Calculated properties

reaction Ir(acac)(CO)2* → Ir(CH3C(O)CC(CH3)O)(CO)2* + H* on Ir(111) precovered with 5.0 O per nm², 1.61 nm² cell, acac: acetylacetonate by rev-vdW-DF2 (remark: this method missed its lab check on clean surfaces' barriers) -> activation barrier relative to the adsorbed reactant 1.32 eV, reverse reaction barrier with respect to separately adsorbed products 1.46 eV, transition-state energy referenced to the vapour-phase reactant -1.18 eV
(101) surface of α-cristobalite SiO2 with a single-silanol density of 4.9 nm⁻², etch step (*O)3GeF + HCl(g) → (*O)2GeClF + *OH (HCl breaking the Ge-O back bond; Ge in place of the reacting Si atom), supercell cross-section 1.63 nm² by transition-state theory on RPBE//r²SCAN+rVV10 (remark: r2SCAN+rVV10 missed its lab check on barriers) -> log base 10 of the number of barrier crossings per second per open site from the gas at 25 °C and 1 Torr -14.7, log base 10 of the number of barrier crossings per second per open site from the gas at 250 °C and 1 Torr -7.4, log base 10 of the number of barrier crossings per second per open site from the gas at 600 °C and 1 Torr -3.4
fluorinated m-HfO2(001) with 7.6 bridging F/nm², Cl atom (bonded to Hf; one of 2 alike) of intact adsorbed HfCl4, surface coverage 0.95 nm⁻² by PBEsol ΔSCF on r²SCAN+rVV10 geometries (remark: not checked against measurements; one of several forms of this termination; the surface is metastable, as it has a lower form) -> ΔEB(Cl 2p3/2) relative to Hf-bonded Cl in HfCl4 gas -1.87 eV
TiN(111) with a full monolayer of O at the next-layer N lattice sites and 1/3 ML H bonded to O, reaction O-H* + MoCl5 → O-MoCl4* + HCl at a full inhibitor layer of trimethoxy(propyl)silane (bound by Si(nPr)(OMe)3 + H* → SiC5H13O2* + CH4O; 1.8 per nm²), simulation cell cross-section 1.62 nm² by r²SCAN+rVV10 (remark: not checked against measurements; from a constrained structure, not a true saddle) -> ETS − E(separated reactants) -1.16 eV, increase in TS energy caused by the inhibitor, relative to the uninhibited surface, each at its best site 0.17 eV